Simulation summary

[DFT (PBEsol)] hexagonal ZnNi2In in P6_3/mmc, #194: lowest optical phonon at the zone centre (negative if imaginary) = 98.60 cm⁻¹, resistivity from phonons at 300 K (in the basal plane) = 6.853 μΩ cm, resistivity from phonons at 300 K (along c) = 11.61 μΩ cm, electron-phonon coupling constant λ = 0.227, electrons' mean free path at 300 K = 12.46 nm